First-principles data

Compound  Symmetry  Case  Theory  Remark  Result
V2Pt  Fmmm  -  PBEsol+SOC  -  average DOS within approximately ±0.2 eV of the Fermi level 1.201 states/eV per atom
Al4Bi2NP  Pm, no. 6  -  LDA  -  average DOS within approximately ±0.2 eV of the Fermi level 0.226 states/eV per atom
Fe2RhTa  I4/mmm, no. 139  keeping the CrFe2Rh lattice  BEEF-vdW  -  average DOS within approximately ±0.2 eV of the Fermi level 1.013 states/eV per atom; average band velocity magnitude at E_F 2.879 10⁵ m/s; near-E_F spin polarization -44.72 %; maximum atom-resolved spin moment 2.063 μB
TiCo2Pt  P4/mmm  -2.25% biaxial strain in the (001) plane, other dimensions held  r²SCAN+rVV10  doubtful  average DOS within approximately ±0.2 eV of the Fermi level 0.516 states/eV per atom; average band velocity magnitude at E_F 3.161 10⁵ m/s; near-E_F spin polarization -89.49 %; maximum atom-resolved spin moment 1.341 μB; E_strain 22.32 meV per atom; mean biaxial stress (tension positive) -13.23 GPa
HgPbS2  Amm2, no. 38  -  r²SCAN+rVV10+SOC  -  average DOS within approximately ±0.2 eV of the Fermi level 0.358 states/eV per atom; average band velocity magnitude at E_F 3.501 10⁵ m/s
SeZr2  P6_3/mmc, no. 194  -  r2SCAN  -  average DOS within approximately ±0.2 eV of the Fermi level 0.513 states/eV per atom
AsNbZr  I4/mmm, no. 139  +0.8% (001) biaxial strain  HISS  -  average DOS within approximately ±0.2 eV of the Fermi level 0.451 states/eV per atom; E_strain 2.649 meV per atom; mean biaxial stress (tension positive) 2.773 GPa
CGaLu3  Pm-3m, no. 221  -  WC  -  average DOS within approximately ±0.2 eV of the Fermi level 0.168 states/eV per atom
Fe2P2Y  I4/mmm, no. 139  keeping the YRu2P2 lattice  r2SCAN  -  average DOS within approximately ±0.2 eV of the Fermi level 0.449 states/eV per atom
WC-type MoP  -  +3% equibiaxial strain in (11-20), other strain components zero  rSCAN  -  average DOS within approximately ±0.2 eV of the Fermi level 0.412 states/eV per atom; average band velocity magnitude at E_F 5.936 10⁵ m/s
HfP2Si  Pm, no. 6  -  rVV10  -  average DOS within approximately ±0.2 eV of the Fermi level 0.043 states/eV per atom
AuCa2Pd  Fm-3m, no. 225  -  TPSS  -  average DOS within approximately ±0.2 eV of the Fermi level 0.447 states/eV per atom
S2Se4Zr3  P3m1, no. 156  keeping the Ti3S2Se4 lattice  r²SCAN+D3(BJ)  -  average DOS within approximately ±0.2 eV of the Fermi level 0.116 states/eV per atom
CGeSi3Sn5  Cm, no. 8  -  rVV10  -  average DOS within approximately ±0.2 eV of the Fermi level 0.065 states/eV per atom
CuSnBi  P63mc  at 1 GPa  r²SCAN-L  -  average DOS within approximately ±0.2 eV of the Fermi level 0.417 states/eV per atom
Ca2InPd2  Immm, no. 71  keeping the Ca2Pd2Ag lattice  rev-vdW-DF2  -  average DOS within approximately ±0.2 eV of the Fermi level 0.562 states/eV per atom
Ba2In2Sr  P-3m1, no. 164  -  LDA  -  average DOS within approximately ±0.2 eV of the Fermi level 0.844 states/eV per atom
ordered Sn0.375Si0.125Ge0.5  Cm, no. 8  -3% [001] uniaxial strain  r2SCAN  -  average DOS within approximately ±0.2 eV of the Fermi level 0.070 states/eV per atom; E_strain 6.578 meV per atom; longitudinal stress in uniaxial tension (+) or compression (−) -2.517 GPa
CaGaSrZn  F-43m, no. 216  -  OFR2  -  average DOS within approximately ±0.2 eV of the Fermi level 0.615 states/eV per atom
L12 HfPt3  -  -  AM05+SOC  -  average DOS within approximately ±0.2 eV of the Fermi level 0.060 states/eV per atom
h-HfPRu  -  -  r²SCAN+rVV10  doubtful: the average over energy may be far from the value at the Fermi level itself, and can even change the other way  average DOS within approximately ±0.2 eV of the Fermi level 0.570 states/eV per atom
Ge2NbSb2Zr  P4mm, no. 99  -1% (001) biaxial strain  r2SCAN  -  average DOS within approximately ±0.2 eV of the Fermi level 0.273 states/eV per atom; E_strain 3.049 meV per atom; mean biaxial stress (tension positive) -2.520 GPa
ZrPtPd2  Cmcm  -  PBEsol  -  average DOS within approximately ±0.2 eV of the Fermi level 0.273 states/eV per atom; Hill-averaged shear modulus G_H 85.72 GPa; modulus of elasticity (Hill average) 226.6 GPa; isotropic Poisson ratio (VRH) 0.322; longitudinal sound speed in the polycrystalline material 4.981 km/s; isotropic aggregate V_S 2.554 km/s
Co2Al2Ge  P-3m1  -  TM  -  average DOS within approximately ±0.2 eV of the Fermi level 0.633 states/eV per atom
Ba3Y  Fm-3m, no. 225  -  MS2  -  average DOS within approximately ±0.2 eV of the Fermi level 1.341 states/eV per atom; average band velocity magnitude at E_F 2.759 10⁵ m/s
AsCa2La4NSn2  I4/mmm, no. 139  -  HSE06  -  average DOS within approximately ±0.2 eV of the Fermi level 0.463 states/eV per atom
FeH2Ti2  I4/mmm, no. 139  -  LDA  -  average DOS within approximately ±0.2 eV of the Fermi level 0.294 states/eV per atom
GaMo6Sb  Pm-3, no. 200  -  HISS  -  average DOS within approximately ±0.2 eV of the Fermi level 0.404 states/eV per atom
Ag2CaZn2  I4/mmm, no. 139  -  LDA+U+SOC  -  average DOS within approximately ±0.2 eV of the Fermi level 0.444 states/eV per atom
Mo5Ta3  C2, no. 5  -  LDA  -  average DOS within approximately ±0.2 eV of the Fermi level 0.521 states/eV per atom
CaPt3Si  I4mm, no. 107  -  mBEEF  -  average DOS within approximately ±0.2 eV of the Fermi level 0.222 states/eV per atom
COZr2  P4/mmm, no. 123  -  rev-vdW-DF2  -  average DOS within approximately ±0.2 eV of the Fermi level 0.368 states/eV per atom; average band velocity magnitude at E_F 7.339 10⁵ m/s